Li3YAs2 (space group P-3m1); DFT (PBEsol); heat of formation -1.02 eV/atom
Nb3As (space group Pm-3n); DFT (r2SCAN); heat of formation -0.44 eV/atom
HfRh2Zn (space group Fm-3m); DFT (r2SCAN); heat of formation -0.90 eV/atom
LiZrRuSb (space group F-43m); RPA@r2SCAN; heat of formation -0.69 eV/atom
CaZrN2 (space group P4/nmm); DFT (r2SCAN); heat of formation -1.56 eV/atom
Ni2CuIn (space group P4/mmm); SCAN; heat of formation -0.04 eV/atom
SnTiSi2O7 (space group C2); DFT (PBEsol); heat of formation -2.58 eV/atom
BaCu2Ga (space group R-3m); MS-B86bl; heat of formation -0.24 eV/atom
Rb5ClI4 (space group Immm); DFT (PBEsol); heat of formation -1.70 eV/atom
LiAg3I4 (space group I-42m); optB88-vdW; heat of formation -0.77 eV/atom
Sc3SnO (space group Pm-3m); AM05; heat of formation -1.61 eV/atom
V3PtN (space group Pm-3m); hybrid DFT (HSE06); heat of formation -0.86 eV/atom
ZrScInAl (space group I4/mmm); DFT-LDA (remark: doubtful: it includes the strain energy of another functional's geometry); heat of formation -0.45 eV/atom
NaGeP (space group R3m); DFT-LDA; heat of formation -0.31 eV/atom
Pb2CdS3 (space group Immm); MACE-MPA-0 (machine-learned potential); heat of formation -0.51 eV/atom
HfAuAg (space group I4mm); LAK; heat of formation -0.17 eV/atom
Zn2SeTe (space group P3m1); DFT (PBEsol); heat of formation -0.50 eV/atom
Mg3ScAg4 (space group P4/mmm); MACE-MPA-0 (machine-learned potential); heat of formation -0.25 eV/atom
CdHgZn3S5 (space group R3m); DFT (PBEsol); heat of formation -0.63 eV/atom
AgPtNiZn (space group I-4m2); rSCAN (remark: doubtful: it includes the strain energy of another functional's geometry); heat of formation -0.12 eV/atom
Hf3CN2 (space group I4/mmm); vdW-DF-C09 (remark: doubtful: it includes the strain energy of another functional's geometry); heat of formation -1.89 eV/atom
Sc3Si5 (space group P-62m); DFT (PBEsol); heat of formation -0.72 eV/atom; vs observed: Sc3Si5 (AlB2 type, P6/mmm): formation enthalpy -569 kJ/mol (298 K)
NaSnBr3 (space group Cmc2_1); DFT-LDA; heat of formation -1.31 eV/atom
LaScAu2O6 (space group P2/m); rMS-RPBEl (remark: doubtful: it includes the strain energy of another functional's geometry); heat of formation -1.57 eV/atom
kesterite Ag2ZnGeS4 (space group I-4); hybrid DFT (HSE06) (remark: doubtful: it includes the strain energy of another functional's geometry); heat of formation -0.50 eV/atom; vs observed: Ag2ZnGeS4 (phase not stated): formation enthalpy -448.9 kJ/mol (298.15 K, from equilibrium with GeS, Ge and ZnS, extrapolated from about 500 K, EMF of galvanic cells)
Na2HgTe (space group Fm-3m); MS2 (remark: doubtful: it includes the strain energy of another functional's geometry); heat of formation -0.63 eV/atom
LaZn2Al2 (space group I4/mmm); DFT-LDA; heat of formation -0.49 eV/atom
Mg6SSe5 (space group C2/m); SCAN+rVV10; heat of formation -1.48 eV/atom
Zr2Pt2GeSi (space group R3m); DFT (r2SCAN); heat of formation -1.14 eV/atom
NbSi (space group Pnma); TPSS; heat of formation -0.62 eV/atom
LaFeGa5 (space group P4/mmm); GAM (remark: not the ground state; doubtful); heat of formation -0.31 eV/atom
In3GaAlP5 (space group Cm); DFT (PBEsol); heat of formation -0.31 eV/atom